cubic SnInK (F-43m, cubic), neutral potassium antisite on the indium site, simulation box of 24 atoms by GGA-PBE → average outward breathing displacement of the defect's nearest neighbours 0.150 Å, maximum change in position of a host atom 0.150 Å
Al3PAs2 (I-4m2), (100) surface, 6.0 Å film by HSE06@PBE → calculated band gap 1.01 eV
A15 AuNb3, copper-for-gold substitution, substitution level 1/8 by DFT-LDA (remark: doubtful: it includes the strain energy of another functional's geometry) → substitutional energy 0.77 eV
wakefieldite (yttrium orthovanadate), (100) face, film thickness 3.6 Å by GGA-PBEsol → average nearest-neighbor distance ⟨dNN⟩ 1.800 Å, slab thickness between the outermost nuclei 2.511 Å, minimum atomic pair distance r_min 1.688 Å
rhombohedral Ta2AgLiO6 (R32, rhombohedral) by r2SCAN meta-GGA → ΔEf -2.56 eV per atom
BaSr2Zr2SnO9 (Cmmm) by r2SCAN meta-GGA (remark: doubtful: the cell and its end members may not have kept one structure) → mixing enthalpy with respect to Cmmm Ba3Zr2SnO9 and Cmmm Sr3Zr2SnO9 1.618 meV/atom
C2AsPTe, two-dimensional structure by r2SCAN meta-GGA → density of states N(E) averaged over approximately EF ± 0.4 eV 0.216 states/eV per atom
FeSi-type osmium monosilicide (P213, cubic) by HSE06 hybrid DFT → calculated maximum gap around the Fermi energy 1.163 eV, calculated ε(lowest unoccupied) − ε(highest occupied) 1.163 eV; vs lab value: band gap = 0.34 eV (cubic FeSi type, 300 K)